We ran full matrix elements in PBEsol, on HSE06's bands on Al₂GeTe in I-42d, #122 (carriers: holes) and found that its hole mobility from full matrix elements is 380 cm²/(V s).
When LiAlSi₂C₃ in Cmc2₁, #36 (carriers: holes) is calculated with full matrix elements in PBEsol, on HSE06's bands, the hole mobility from full matrix elements is 270 cm²/(V s).
We ran full matrix elements in PBEsol, on HSE06's bands on WMoSe4 in P-6m2 (carriers: holes) and found that its hole mobility from full matrix elements is 800 cm²/(V s).
When Ga₃AlTeSe₃ in P3m1, #156 (carriers: holes) is calculated with full matrix elements in PBEsol, on HSE06's bands, the hole mobility from full matrix elements is 150 cm²/(V s).
We ran full matrix elements in PBEsol, on HSE06's bands on MoO3-II in P21/m and found that its hole mobility from full matrix elements is 10 cm²/(V s).
When TbVO4 in I41/amd is calculated with full matrix elements in PBEsol, on HSE06's bands, the hole mobility from full matrix elements is 2 cm²/(V s).
When WSeS in R3m, #160 (carriers: holes) is calculated with full matrix elements in PBEsol, on HSE06's bands, the hole mobility from full matrix elements is 650 cm²/(V s).
We ran full matrix elements in PBEsol, on HSE06's bands on Ag2CdSiTeS3 in Cm and found that its hole mobility from full matrix elements is 32 cm²/(V s).
We ran full matrix elements in PBEsol, on HSE06's bands on LiAl₃SnSb₂ in Imm2, #44 (carriers: holes) and found that its hole mobility from full matrix elements is 630 cm²/(V s).